First-principles data

Formula; Case; Functional; Remark; ¹⁷O quadrupolar coupling constant C_Q [MHz]
InGaZnO4 quenched into the amorphous state at 270 K ps⁻¹; O atom (bonded to 3 In and 1 Zn at 2.09 to 2.35 Å), pristine, quenched model 5; HSE06 on r2SCAN geometries; "such values missed their lab check; a learned potential made the glass"; -3.84